DFT results

Task: estimate the r²SCAN+D3(BJ) result for a P dopant on a S site in cinnabar (mercuric sulfide) (1 out of 12).
Answer: total spin moment per cell 0.999 μB and maximum spin magnetic moment on a single atom 0.309 μB

Q: What does GGA-PBEsol give for a neutral vacancy on the K sublattice in KCaAs (P4/nmm, no. 129) (supercell of 24 atoms)?
A: The total spin moment per cell is 0.994 μB and the maximum spin magnetic moment on a single atom is 0.171 μB.

Task: estimate the MS1 result for an Ir dopant on a Zn site in hexagonal zinc sulphide (1 out of 18).
Answer: total spin moment per cell 3 μB and maximum spin magnetic moment on a single atom 1.683 μB

Q: What does r²SCAN give for Te substituting for I in Tl6SI4 (P4/mnc) (1 in 16)?
A: The total spin moment per cell is 0.993 μB and the maximum spin magnetic moment on a single atom is 0.407 μB.

Q: What does r²SCAN+rVV10 give for a neutral Se vacancy in NiSeO3 (Pnma) (40-atom cell) (remark: not the ground state)?
A: The total spin moment per cell is 20 μB and the maximum spin magnetic moment on a single atom is 1.814 μB.

Task: estimate the r²SCAN result for a N dopant on an O site (4-fold site) in ordered Zr<sub>0.75</sub>Ti<sub>0.25</sub>O<sub>2</sub> (P-43m, no. 215) (12.5% N substitution).
Answer: total spin moment per cell 1 μB and maximum spin magnetic moment on a single atom 0.524 μB

Task: estimate the rVV10 result for a neutral Mo antisite on the Te site (site 2 of 5) in WMo<sub>3</sub>Se<sub>3</sub>Te<sub>5</sub> (P1, no. 1) (supercell of 24 atoms) (remark: doubtful: it relaxed to a cell whose proportions differ from the given one's by over 8%).
Answer: total spin moment per cell 2 μB and maximum spin magnetic moment on a single atom 1.176 μB

Task: estimate the mTASK result for a B dopant on an O site in pyrite-type magnesium peroxide (3.12% B substitution).
Answer: total spin moment per cell 0.999 μB and maximum spin magnetic moment on a single atom 0.153 μB

Task: estimate the MGGAC result for a neutral vacancy on the Mg sublattice (next to 4 S) in Mg<sub>2</sub>Cd<sub>2</sub>S<sub>3</sub>Se (Cm, no. 8) (supercell of 32 atoms).
Answer: total spin moment per cell 1.949 μB and maximum spin magnetic moment on a single atom 0.366 μB

Q: What does GGA-PBEsol give for an Ag dopant on a Zn site in ilmenite-type zinc metatitanate (R-3, no. 148) (1 out of 8)?
A: The total spin moment per cell is 1 μB and the maximum spin magnetic moment on a single atom is 0.415 μB.

Task: estimate the GGA-PBEsol result for a Hf dopant on a La site in BaLa<sub>2</sub>ZnS<sub>5</sub> (I4/mcm, no. 140) (1 out of 8) (remark: doubtful).
Answer: total spin moment per cell 0.111 μB and maximum spin magnetic moment on a single atom 0.027 μB

Q: What does GGA-PBEsol give for an In dopant on a Si site in Li<sub>2</sub>CdSiO<sub>4</sub> (Pmn2<sub>1</sub>, no. 31) (1 out of 4)?
A: The total spin moment per cell is 1 μB and the maximum spin magnetic moment on a single atom is 0.160 μB.

Task: estimate the r²SCAN result for an In dopant on a Si site in Hf<sub>2</sub>ZrSiC<sub>4</sub> (P3m1, no. 156) (1 out of 4).
Answer: total spin moment per cell 0.922 μB and maximum spin magnetic moment on a single atom 0.217 μB

Q: What does DFT-LDA give for a S dopant on an I site in Cr<sub>2</sub>Se<sub>2</sub>ClI (Pmm2, no. 25) (1 out of 4)?
A: The total spin moment per cell is 23 μB and the maximum spin magnetic moment on a single atom is 2.964 μB.

Q: What does r²SCAN+rVV10 give for a Se dopant on a Br site (1-fold site) in NbOBr<sub>3</sub> (niobium(V) oxybromide) (P-42<sub>1</sub>m, no. 113) (1 out of 24)?
A: The total spin moment per cell is 1 μB and the maximum spin magnetic moment on a single atom is 0.597 μB.

Task: estimate the SCAN result for a neutral Ta-on-In antisite in InTaO4 (I41md) (24-atom cell) (remark: doubtful: the moment doesn't fit the electron count, so bands are partly filled on this k-mesh).
Answer: total spin moment per cell 1.596 μB and maximum spin magnetic moment on a single atom 0.705 μB

Task: estimate the SCAN+rVV10 result for a vanadium dopant on a Si site in CdSiSb<sub>2</sub> (I-42d, no. 122) (1 out of 8) (remark: doubtful: the moment doesn't fit the electron count, so bands are partly filled on this k-mesh).
Answer: total spin moment per cell 1.25 μB and maximum spin magnetic moment on a single atom 1.982 μB

Q: What does r²SCAN give for a neutral vacancy on the Ni sublattice in Co<sub>2</sub>NiCuAl<sub>4</sub> (P4/mmm, no. 123) (supercell of 32 atoms) (remark: doubtful)?
A: The total spin moment per cell is 6.907 μB.

Task: estimate the DFT-LDA result for a Zn dopant on a Ni site (site 1 of 2) in Pt<sub>5</sub>Ni<sub>3</sub> (P4/mmm, no. 123) (16.7% Zn substitution) (remark: doubtful).
Answer: total spin moment per cell 3.838 μB

Task: estimate the BEEF-vdW result for Cd substituting for In in In2MnTeO8 (Cmmm) (1 in 4).
Answer: total spin moment per cell 5 μB and maximum spin magnetic moment on a single atom 2.741 μB

Task: estimate the r²SCAN result for As substituting for O (next to 4 La) in La2Zr2O7 (Fd-3m) (1 in 28).
Answer: total spin moment per cell 1 μB and maximum spin magnetic moment on a single atom 0.480 μB

Q: What does r²SCAN give for a neutral vacancy on the Zn sublattice (site 2 of 4) in Zn<sub>7</sub>SSe<sub>6</sub> (Imm2, no. 44) (supercell of 28 atoms) (remark: doubtful)?
A: The total spin moment per cell is 0.275 μB and the maximum spin magnetic moment on a single atom is 0.101 μB.

Q: What does GGA-PBEsol give for a neutral As vacancy (site 2 of 5) in In6Ga2P3As5 (P1) (32-atom cell) (remark: doubtful)?
A: The total spin moment per cell is 0.206 μB and the maximum spin magnetic moment on a single atom is 0.021 μB.

Task: estimate the mBEEF result for a Mg dopant on an Ag site in Rb<sub>2</sub>AgFeF<sub>6</sub> (Fm-3m, no. 225) (1 out of 4) (remark: not the ground state; doubtful).
Answer: total spin moment per cell 19 μB

Q: What does GGA-PBEsol give for a Nb dopant on a Sn site in rock-salt tin monoselenide (Fm-3m, no. 225) (25% Nb substitution) (remark: doubtful: the moment doesn't fit the electron count, so bands are partly filled on this k-mesh)?
A: The total spin moment per cell is 2.812 μB and the maximum spin magnetic moment on a single atom is 2.234 μB.

Q: What does GGA-PBEsol give for an Ag dopant on a Cd site (site 2 of 2) in ordered Cd<sub>0.25</sub>Zn<sub>0.75</sub>O (Pm, no. 6) (1 out of 4)?
A: The total spin moment per cell is 1 μB and the maximum spin magnetic moment on a single atom is 0.272 μB.

Q: What does r²SCAN+rVV10 give for Cr substituting for Si in Cu2HgSiS4 (Pmn21) (1 in 4)?
A: The total spin moment per cell is 2 μB and the maximum spin magnetic moment on a single atom is 2.219 μB.

Q: What does r²SCAN+D4 give for a neutral vacancy on the Al sublattice in In<sub>3</sub>AlP<sub>3</sub>As (Pmm2, no. 25) (supercell of 32 atoms) (remark: doubtful: the moment doesn't fit the electron count, so bands are partly filled on this k-mesh)?
A: The total spin moment per cell is 1.888 μB and the maximum spin magnetic moment on a single atom is 0.368 μB.

Task: estimate the GAM result for a neutral In vacancy (site 1 of 3) in In3Ga2N5 (Cm) (30-atom cell).
Answer: total spin moment per cell 2.999 μB and maximum spin magnetic moment on a single atom 0.572 μB

Q: What does GGA-PBEsol give for a Cr dopant on a Mo site (14-fold site) in Nb<sub>4</sub>Mo<sub>3</sub>Fe (Pmmm, no. 47) (1 out of 12) (remark: doubtful)?
A: The total spin moment per cell is 1.075 μB.

Q: What does PBEsol+SOC give for a Cd dopant on a Ti site in ilmenite magnesium metatitanate (25% Cd substitution)?
A: The total spin moment per cell is 1.998 μB, the maximum spin magnetic moment on a single atom is 0.431 μB and the maximum on-site orbital magnetic moment (absolute value) is 0.016 μB.

Task: estimate the BEEF-vdW result for a Ta dopant on a Fe site in R-phase BFO (1 out of 6) (remark: doubtful: the moment doesn't fit the electron count, so bands are partly filled on this k-mesh).
Answer: total spin moment per cell 3.788 μB and maximum spin magnetic moment on a single atom 3.697 μB